Calculations on MnZnTi2O6 (space group R3) with MACE-MPA-0 (machine-learned potential) (remark: without LO-TO splitting) yield a highest zone-center phonon of 671 cm⁻¹.
With PBE+D3(BJ), we obtain for InTaAs2Cl2 (space group Pm) (remark: without LO-TO splitting) a highest zone-center phonon of 249 cm⁻¹.
With DFT-r2SCAN, we obtain for rock-salt YSb (space group Fm-3m) (remark: without LO-TO splitting) a highest zone-center phonon of 159 cm⁻¹.
With DFT-PBE, we obtain for cubic NTi (space group Fm-3m) (constrained to the ZrN lattice) (remark: without LO-TO splitting) a highest zone-center phonon of 244 cm⁻¹.